DFT results

crystal, space group, case, functional, atomic volume [Å³/atom]
Ga3AlPAs3, Cm, +2.4% biaxial strain in the (010) plane, PBEsol, 23